At the DFT (PBEsol) level, SrLaZnNbO6 (P1) shows a theoretical smallest valence-to-conduction band gap at the same k-point of 3.267 eV.

According to TASK, Ca$_{2}$Bi$_{2}$O$_{7}$ (C2/m, #12) (lattice fixed to that of Ca$_{2}$V$_{2}$O$_{7}$) has a theoretical smallest valence-to-conduction band gap at the same k-point of 1.639 eV.

According to mTASK, ZnSiN$_{2}$ (R3m, #160) has a theoretical smallest valence-to-conduction band gap at the same k-point of 1.862 eV.

According to DFT-LDA, W$_{2}$Mo$_{2}$S$_{7}$Se (P3m1, #156) (biaxially strained by -0.75% in the (0001) plane) has a theoretical smallest valence-to-conduction band gap at the same k-point of 1.359 eV.